Computed values

Within PBEsol ΔSCF on r²SCAN+rVV10 geometries, a surface Hf atom (bonded to 5 O and F, and to Cl of the adsorbate; 3.3 Å below the adsorbate-free surface's top heavy atom) beside intact adsorbed AlMe2Cl on a-HfO2 (6.7 F/nm²) (adsorbate coverage of 0.84 per nm²) (remark: its lab check passed, but had no case like this; one small patch, and a learned potential made the glass; the surface is metastable, as it has a lower form; its calibration, in a metal, may not carry over; less sure for a transition metal in a compound) is found to have a binding energy Eb of the hafnium 4f7/2 level with respect to the vacuum level of the surface without adsorbates (calibrated to one measured line) of 22.30 eV.